crystal & case & method & remark & d_min(Ag–Se), q = -2 [angstrom] & silver displacement from the lattice site in the -2 charge state [angstrom] & d_min(Ag–Se), q = -4 [angstrom] & silver displacement from the lattice site in the -4 charge state [angstrom] \\
\hline
antimonselite (Sb2Se3) & Ag_Sb, Wyckoff 4c, CN = 6 (Se), d_avg = 2.95 Å & DD-RSH-CAM & this charge state isn't settled & 2.71 & 0.63 & 2.75 & 0.44 \\